DFT results

Calculations on the band of the rock of NH2 bonded to Mo (one mode per cell) at the reacting site after the step O-MoCl4* + NH3 → O-MoCl3(NH2)* + HCl (earlier: MoCl5 binds at O-H and loses Cl as HCl) on α-cristobalite SiO2(101) slab bearing 4.9 single silanols (≡Si-OH) per square nanometer of surface (simulation cell of 1.6 nm²) with DFT-PBEsol (remark: not checked against measurements; the product may have lower forms) yield an IIR per cell (E ⊥ surface) of 0.4 km/mol. With DFT-PBEsol, we obtain for the band of the symmetric Sn-H stretch of SnH3 bonded to Ge (one mode per cell) at the reacting site after the step SnH4(g) → SnH3* + H* (at the two atoms of one dimer (bare Ge and bare Ge)) on otherwise hydrogen-saturated 2×1 silicon (001) surface (simulation cell of 2.4 nm²) (remark: not checked against measurements; the product may have lower forms) an IIR per cell (E ⊥ surface) of 40 km/mol. With DFT-PBEsol, we obtain for the band of the bend of OH bonded to Ge (2 modes per cell) at the reacting site before the step O-H* + Hf(NMe2)4 → O-Hf(NMe2)3* + HNMe2 on Ge(100)-(2×1), with one OH and one H on each dimer, and every OH on the same side of the row (1.3 nm² cell) (remark: not checked against measurements) an IIR per cell (E ⊥ surface) of 68 km/mol. Calculations on the band of the symmetric C-H stretch of CH3 bonded to O (3 modes per cell) at the reacting site after the step O-H* + Hf(OMe)4 → O-Hf(OMe)3* + MeOH on (-111) facet of monoclinic HfO2 hydroxylated to 2.3 terminal and 2.3 bridging OH sites per nm² (simulation cell of 1.3 nm²) with DFT-PBEsol (remark: not checked against measurements; the product may have lower forms) yield an IIR per cell (E ⊥ surface) of 130 km/mol. With rev-vdW-DF2, we obtain for the band of the torsion of SH bonded to Zn (mixed with the bend of SH bonded to three Zn; the higher in wavenumber of 2 such; one mode per cell) on zinc-blende ZnS(110) with 1 ML of H2S (one per surface Zn), one-third dissociated into SH and H (simulation cell of 1.2 nm²) (remark: not checked against measurements) an IIR per cell (E ⊥ surface) of 0.1 km/mol. With r2SCAN+rVV10, we obtain for the band of the in-plane vibration of H bonded to three W (mixed with the up-and-down vibration of H bonded to three W; the higher in wavenumber of 2 such; one mode per cell) at the reacting site before the step Cl* + H* → HCl (earlier: HCl dissociates at a bond to H) on pristine W(110) (simulation cell of 1.1 nm²) (remark: not checked against measurements) an IIR per cell (E ⊥ surface) of 0.1 km/mol. Calculations on the band of the Si-O stretch of O bonded to three Al and Si (mixed with the skeletal bend at Al bonded to six O; symmetric Al-O stretch of O bonded to three Al and Si; one mode per cell) at the reacting site after the step SiMe3(NMe2) → SiMe3* + NMe2* on α-Al2O3(0001) surface without adsorbates (simulation cell of 1.4 nm²) with r2SCAN+rVV10 (remark: not checked against measurements; the product may have lower forms; less sure, as it couples to atoms that were held) yield an IIR per cell (E ⊥ surface) of 150 km/mol. With rev-vdW-DF2, we obtain for the band of the rock of NH2 bonded to two Mo (one mode per cell) at the reacting site after the step NH3 → NH2* + H* (NH3 dissociates at a bond to H) on bare Mo(110) (1.1 nm² cell) (remark: not checked against measurements; the product may have lower forms) an IIR per cell (E ⊥ surface) of 0.1 km/mol.